Computed values

r²SCAN with HSE06 band edges predicts that the point defect K(Ba) in double perovskite Ba2MgWO6 (Fm-3m, #225) (remark: further charges may be stable) has a unpaired electrons (charge 0) of 1 and a unpaired electrons (charge -1) of 0.00.

r²SCAN with HSE06 band edges predicts that Cl on S's site in monoclinic Ga2S3 (Cc) (site 4a at 0.2 0.09 0.63) has a unpaired electrons (charge +1) of 0.00, a unpaired electrons (charge 0) of 1 and a unpaired electrons (charge -1) of 0.00.

r²SCAN with HSE06 band edges gives the point defect Al(Si) in sillimanite (Al2SiO5) a unpaired electrons (charge 0) of 1 and a unpaired electrons (charge -1) of 0.00.

r²SCAN+rVV10 with HSE06 band edges predicts that La on Sr's site in SrCa3Te4 (Cmmm) has a unpaired electrons (charge +1) of 0.00 and a unpaired electrons (charge 0) of 1.